Computed values

* bare (100) surface of Si$_{0.5}$Ge$_{0.5}$, p(2×2) reconstructed with tilted dimers, etch step COF2(g) → COF (on 1 Ge and 1 Si) + F (on 1 Si) (COF2 breaking its C-F bond), cell area 1.22 nm²: r2SCAN+rVV10 (remark: one random arrangement of the alloy) shift in the cell's outward dipole moment in the adsorbed-product state, referenced to the surface before the step -0.02 e Å
* α-cristobalite SiO$_2$ cut along the (101) plane and hydroxylated to 4.9 Q³ Si–OH groups per nm², etch step (*NH)SiF(CH3)2 + HF(g) → *NH2 + SiF2(CH3)2(g) (HF breaking the last Si-N back bond), cell area 1.63 nm²: r2SCAN+rVV10 dipole moment change Δμ$_z$ per cell (z pointing out of the surface, after minus before the step, any volatile product removed) -0.26 e Å
* Si(110), with one H on each top Si atom, etch step Br2(g) → Br (held as an anion, near the surface but with no covalent bond to it) + Br (on the site's own Si and its neighbour Si), with the surface's Si-Si (the named bond) parted (the first reaction of Br2 near the Si-Si chain bond of (*Si)(*SiH)SiBr2; once the site has reacted with 1 HBr), 1.25 nm² cell: r2SCAN+rVV10 transition-state shift in the cell's outward dipole moment, referenced to the surface before the step -0.38 e Å, shift in the cell's outward dipole moment in the adsorbed-product state, referenced to the surface before the step -0.59 e Å